[r2SCAN] LaRuSn₂ (space group Cmcm), (0 1 0) surface: surface energy per unit area = 0.80 J m-2
[r2SCAN] Y₂GaSbO₇ (space group Imma), (0 3 1) surface (remark: may be polar): surface energy per unit area = 1.30 J m-2
[r2SCAN+rVV10] BaGaBi2 (space group I4/mmm), (100) surface: surface energy per unit area = 0.48 J m-2
[r2SCAN] ZrTiPd (space group Amm2), (0 1 0) surface: surface energy per unit area = 1.88 J m-2
[r2SCAN] Na₉ScMo₆O₂₄ (space group R3̄), (101̄1) surface: surface energy per unit area = 0.45 J m-2
[r2SCAN] Ta₃Mo (space group Immm), (1 1 0) surface: surface energy per unit area = 3.04 J m-2
[r2SCAN] TlCu₄Te₃ (space group P4/mmm), (1 0 2) surface: surface energy per unit area = 0.16 J m-2
[r2SCAN+rVV10] Mg (space group P4132), (111) surface: surface energy per unit area = 0.78 J m-2; vs measured: Mg (P63/mmc): mean surface energy = 0.79 J/m²